DFT results

Calculations on Ru in solid solution in Ti [P63/mmc, hexagonal] with optB86b-vdW on r²SCAN geometries (remark: the same calculation in r2SCAN missed its lab check) yield an equilibrium activation energy for diffusion by the interstitial mechanism, relative to its most stable site of 1.58 eV.
With optB86b-vdW on r²SCAN geometries, we obtain for dissolved Cd in Ta2N [P-31m] (rich limits set by the pure elements or spontaneous vacancies, ignoring other compounds) (remark: not checked against measurements) a Q_int (equilibrium, Ta-rich, from the most stable site) of 6.53 eV and a Q_int (equilibrium, N-rich, from the most stable site) of 8.08 eV.